Ru(acac)2(CO)2 adsorbed on Ru(10-15) precovered with 5.9 Si per nm², 1.69 nm² cell, acac: acetylacetonate
functional: rev-vdW-DF2
shortest Ru(adsorbate)–Ru(surface) bond length: 2.88 Å
minimum adsorbate–surface O–Ru distance: 2.35 Å
minimum adsorbate–surface O–Si distance: 1.85 Å
minimum adsorbate–surface C–Ru distance: 1.90 Å
longest C-C bond length in the adsorbate: 1.51 Å
length of the longest Ru-O bond within the adsorbed species: 2.21 Å